{"formula": "hexagonal indium manganese oxide InMnO3", "sg": "P63/mmc", "case": "point defect V_Mn^0, supercell of 30 atoms", "xc": "PBEsol", "remark": "not the ground state", "density of electronic states g(E) within roughly 0.4 eV on either side of the Fermi level [states/eV per atom]": 0.123, "spin polarization near the Fermi level [%]": 69.34, "net spin magnetisation per cell [μ_B]": 17, "largest atomic spin magnetic moment [μ_B]": 3.367}
{"formula": "TaSi2C2Sn", "sg": "Imm2", "xc": "revPBE", "density of electronic states g(E) within roughly 0.4 eV on either side of the Fermi level [states/eV per atom]": 0.356}
{"formula": "tetragonal copper cobalt sulfide CuCo2S4", "sg": "I41/amd", "case": "point defect Ag_Cu, site fraction 1/4", "xc": "r²SCAN", "density of electronic states g(E) within roughly 0.4 eV on either side of the Fermi level [states/eV per atom]": 0.435}
{"formula": "A15 V3Ga", "case": "point defect Zn_Ga, site fraction 1/8", "xc": "PBE", "remark": "doubtful", "density of electronic states g(E) within roughly 0.4 eV on either side of the Fermi level [states/eV per atom]": 1.494, "net spin magnetisation per cell [μ_B]": 0.002}
{"formula": "orthorhombic Si3C", "sg": "Imm2", "case": "point defect B_Si (site 1 of 3), doped with 3.33% boron", "xc": "r²SCAN+D3(BJ)-ATM", "density of electronic states g(E) within roughly 0.4 eV on either side of the Fermi level [states/eV per atom]": 0.092}
{"formula": "rhombohedral Ti4CN3", "sg": "R-3m", "xc": "optB86b-vdW", "density of electronic states g(E) within roughly 0.4 eV on either side of the Fermi level [states/eV per atom]": 0.380}
{"formula": "Hf3Zr2C5", "sg": "R-3m", "case": "P substituting for C (next to 6 Zr), 20% P", "xc": "PBEsol", "density of electronic states g(E) within roughly 0.4 eV on either side of the Fermi level [states/eV per atom]": 0.178}
{"formula": "Pd4S", "sg": "P-421c", "xc": "PBE", "density of electronic states g(E) within roughly 0.4 eV on either side of the Fermi level [states/eV per atom]": 0.623}
{"formula": "triclinic Ge5C", "sg": "P-1", "case": "point defect V_Ge^0 (site 4 of 5), supercell of 24 atoms", "xc": "PBE+rVV10L", "density of electronic states g(E) within roughly 0.4 eV on either side of the Fermi level [states/eV per atom]": 0.259}
{"formula": "cubic Ag-Li-Zn compound Ag4LiZn3", "sg": "Im-3m", "xc": "AM05", "density of electronic states g(E) within roughly 0.4 eV on either side of the Fermi level [states/eV per atom]": 0.282}
{"formula": "monoclinic Si5C3Ge2", "sg": "Cm", "xc": "optB86b-vdW", "density of electronic states g(E) within roughly 0.4 eV on either side of the Fermi level [states/eV per atom]": 0.117}
{"formula": "NiS", "sg": "P-3m1", "case": "neutral N interstitial, 36-atom cell", "xc": "PBE", "density of electronic states g(E) within roughly 0.4 eV on either side of the Fermi level [states/eV per atom]": 0.750}